Compound; Space group; Theory; E_form [eV/atom]
ordered Sn0.5Si0.5O2; #65; SevenNet-l3i5 (machine-learned potential); -2.0